DFT results

compound, space group, theory, result
PtSc3, P63/mmc, DFT (r2SCAN), formation energy from the elements -0.65 eV per atom
BaN4, I41/amd, r2SCAN+rVV10, theoretical VBM–CBM gap 0.00 eV
BiSb3S6, Pmc21, r2SCAN+rVV10, hydrogenic acceptor binding energy 4.8 meV; effective acceptor Bohr radius aA 26.8 Å; Eb (hydrogenic donor) 1.8 meV; donor Bohr radius 65.2 Å; static relative permittivity εr screening a point charge 60.8
ZrHf3Sc2C3N3, P3m1, DFT (r2SCAN), formation energy from the elements -1.61 eV per atom